Computed values

- monoclinic Al1 Ge1 Pt3 Si1 in P2₁/c, (30-2) surface: r²SCAN surface energy γ 1.29 J/m^2
- keatite (SiO₂) in P4₃2₁2, (001) surface: r²SCAN surface energy γ 2.15 J/m^2 [experimental value: SiO2 (phase not stated): mean surface energy = 0.2577 J/m² (powder, filler surface in air, sum of dispersion and polar components, gravimetric wetting measurement)]
- cubic Ba1 Mo4 Na3 O12 in Im-3, (211) surface: r²SCAN surface energy γ 1.31 J/m^2
- hexagonal Ir2 Sb1 Sn2 in P6₃/mmc, (10-10) surface: r²SCAN surface energy γ 1.01 J/m^2
- monoclinic Ca6 Hf1 O32 Sc15 Th2 in Pm, (101) surface: r²SCAN surface energy γ 1.23 J/m^2
- cubic As4 Si27 in I-43m, (111) surface: r²SCAN (remark: may be polar) surface energy γ 1.52 J/m^2
- rhombohedral In9 O1 Sn7 Te15 in R3m, (02-21) surface: r2SCAN+rVV10 surface energy γ 0.34 J/m^2
- orthorhombic In1 N4 Sb1 Zn2 in Pmn2₁, (010) surface: r2SCAN+rVV10 surface energy γ 1.17 J/m^2
- KTiO(OH)3 in R3, (01-12) surface: r²SCAN surface energy γ 0.22 J/m^2
- monoclinic Ac2 O12 Te3 in C2/c, (111) surface: r²SCAN surface energy γ 0.83 J/m^2
- tetragonal I4 In2 Mn1 in I-42m, (101) surface: r2SCAN+U+rVV10 surface energy γ 0.14 J/m^2
- Zr6C5O in C2/m, (10-1) surface: r²SCAN surface energy γ 1.65 J/m^2
- orthorhombic Al1 Ge1 Si2 Zr2 in Amm2, (102) surface: r²SCAN surface energy γ 1.60 J/m^2
- cubic Ba1 Cu1 Si1 in P2₁3, (110) surface: r²SCAN surface energy γ 0.72 J/m^2
- orthorhombic C1 Ga1 V3 in Cmcm, (130) surface: r²SCAN surface energy γ 2.21 J/m^2
- triclinic La8 Mo1 O32 Pt1 Ta6 in P1, (01-1) surface: r²SCAN (remark: may be polar) surface energy γ 1.22 J/m^2